Computed values

Task: estimate the DFT-r2SCAN result for MgHf$_2$Ta$_4$N$_8$H$_2$ (P$\bar{3}$m1, no. 164).
Answer: average volume per atom 10.3 Å3/atom

Q: What does r2SCAN+rVV10 give for BiSnCl$_5$ (P6$_3$/m, no. 176)?
A: The mass density is 4.50 g/cm³, the E$_{hull}$ (compound itself excluded from the hull) is 258 meV per atom and the cohesive energy of the solid is 2.76 eV atom⁻¹.

Task: estimate the DFT-r2SCAN result for Mg$_3$TeO$_6$ (magnesium orthotellurate) (R$\bar{3}$, no. 148).
Answer: shear modulus G 77 GPa and elastic modulus 194 GPa

Task: estimate the r2SCAN+DMFT at 600 K result for VB2O4 (Pccn).
Answer: magnetic-ion share of the DMFT DOS at the gap edge where that share is smaller (0 if gapless or if a wide band sets the gap) 91 %

Task: estimate the r2SCAN+rVV10 result for HfFe3Ag2As4 (P21/m).
Answer: E$_{form}$ -0.20 eV atom⁻¹

Task: estimate the DFT-r2SCAN result for Sr$_3$MgGeP$_4$ (P2$_1$2$_1$2$_1$, no. 19).
Answer: E$_{form}$ -1.00 eV atom⁻¹

Task: estimate the r2SCAN+U result for CuTiO$_3$ (copper(II) titanate) (P1, no. 1).
Answer: mass density 5.21 g/cm³ and E$_{hull}$ (compound itself excluded from the hull) 83 meV per atom

Task: estimate the r2SCAN+U result for Cu2SiO4 (Fddd).
Answer: E$_{form}$ -1.73 eV atom⁻¹

Task: estimate the DFT-r2SCAN result for Cu$_4$Si$_3$ (R$\bar{3}$m, no. 166).
Answer: E$_{form}$ 0.11 eV atom⁻¹

Q: What does r2SCAN+U give for Li4Ni3Pd3Nb2O16 (Cm)?
A: The E$_{form}$ is -1.73 eV atom⁻¹.

Q: What does DFT-HSE06 give for Fe$_{16}$Al$_6$GeO$_{32}$ (P1, no. 1)?
A: The calculated band gap is 1.10 eV.

Task: estimate the r2SCAN+U result for RhV$_2$O$_5$ (C2/c, no. 15).
Answer: E$_{form}$ -2.04 eV atom⁻¹

Task: estimate the DFT-r2SCAN result for InVO4 (Pnc2).
Answer: mass density 5.58 g/cm³, E$_{hull}$ (compound itself excluded from the hull) 60 meV per atom and cohesive energy of the solid 5.29 eV atom⁻¹
In the lab, InVO4 (phase not stated) shows a density of 4.61 g/cm³ (crystalline phase).

Q: What does DFT-HSE06 give for La$_2$AcMnPO$_3$Se (P4/nmm, no. 129)?
A: The magnetization M is 0.00 Bohr magnetons per atom.

Task: estimate the DFT-r2SCAN result for the (210) surface of Cs2O (Fm-3m) (remark: perhaps lowered by a distortion).
Answer: surface energy γ 0.19 J m-2

Q: What does DFT-HSE06 give for Zr$_3$Ni$_4$Bi$_4$ (I$\bar{4}$2m, no. 121)?
A: The calculated band gap is 0.65 eV.

Q: What does DFT-r2SCAN give for Ca$_2$SnN$_2$ (Cmce, no. 64)?
A: The bulk modulus B is 79 GPa.

Task: estimate the DFT-r2SCAN result for Nb8Mn12Be3Al (P2/m).
Answer: shear modulus G 94 GPa and elastic modulus 216 GPa

Q: What does DFT-r2SCAN give for Mg$_2$Fe$_2$Se$_5$ (C2/m, no. 12)?
A: The calculated lowest direct bandgap is 0.32 eV.

Q: What does r2SCAN+rVV10 give for Hg$_2$SnS$_4$ (100) (P$\bar{4}$2m, no. 111)?
A: The surface energy γ is 0.36 J m-2.

Q: What does a test of r2SCAN+rVV10's magnetic order (no splitting calculated) give for Rb$_2$PdCr$_2$Te$_4$ (Fddd, no. 70) (remark: not an altermagnet)?
A: The mean AM spin splitting at the HSE06 level is 0.000 eV.

Q: What does DFT-r2SCAN give for Y2GeAs2 (P3m1)?
A: The mass density is 5.41 g/cm³, the E$_{hull}$ (compound itself excluded from the hull) is 181 meV per atom, the cohesive energy of the solid is 4.84 eV atom⁻¹ and the electronic DOS g(E$_F$) is 0.15 per eV per atom.

Q: What does r2SCAN+U give for La4Cu4O9 (Pmm2)?
A: The bulk modulus B is 107 GPa.

Task: estimate the DFT-r2SCAN result for In$_2$RuO$_6$ (P2$_1$2$_1$2, no. 18).
Answer: mass density 6.46 g/cm³, E$_{hull}$ (compound itself excluded from the hull) 66 meV per atom, cohesive energy of the solid 4.49 eV atom⁻¹ and electronic DOS g(E$_F$) 0.21 per eV per atom